Computed values

formula  symmetry  method  remark  formation energy per atom [eV/atom]
intermetallic RuSn3Pb5  Amm2  HSE06  -  0.07
intermetallic W2Ir3Co3  P-6m2  HSE06  doubtful: it includes the strain energy of another functional's geometry  -0.18
CdZn4O5  I-4  r2SCAN  -  -1.52
strontium platinum iodide (Sr2PtI)  P21/m  TM  doubtful: it includes the strain energy of another functional's geometry  -1.11
niobium nickel silicide (NbNiSi)  Pnma  r2SCAN  -  -0.76
intermetallic Ti4Al3  P63/m  r2SCAN  -  -0.37
RbNbI4Cl2  P-1  PET-OMAD-S (machine-learned potential)  -  -1.07
intermetallic Ru2Ni3Al5  Cmmm  r2SCAN  -  -0.72